First-principles data

r2SCAN+rVV10 run on α-cristobalite SiO2(101) with 4.9 single silanols per nm², band of the O-H stretch of weakly hydrogen-bonded OH bonded to Si (the higher in wavenumber of 2 such; one mode per cell) at the reacting site before the step O-HfBr3* + H → O-HfBr2* + HBr (earlier: HfBr4 binds at O-H and loses Br as HBr), 1.6 nm² cell (remark: such values missed their lab check in r2SCAN+rVV10; rough for a hydrogen-bonded group) finished: anharmonic wavenumber (Morse estimate) = 3562 cm-1
r2SCAN+rVV10 run on amorphous InGaZnO4 surface carrying 6.9 × 10¹⁴ OH/cm², band of the O-H stretch of weakly hydrogen-bonded OH bonded to Ga (one mode per cell) at the reacting site before the step O-H* + TiCl4 → O-TiCl3* + HCl, 1.2 nm² surface cell (remark: such values missed their lab check in r2SCAN+rVV10; one small patch, and a learned potential made the glass; rough for a hydrogen-bonded group) finished: anharmonic wavenumber (Morse estimate) = 3491 cm-1
r2SCAN+rVV10 run on 4H-SiC(0001) with 1 ML of OH atop the surface Si atoms, band of the O-H stretch of weakly hydrogen-bonded OH bonded to Si (6 modes per cell) at the reacting site after the step O-H* + MoO2Cl2 → O-MoO2Cl* + HCl, 1.0 nm² surface cell (remark: an idealized termination; the product may have lower forms; rough for a hydrogen-bonded group) finished: anharmonic wavenumber (Morse estimate) = 3507 cm-1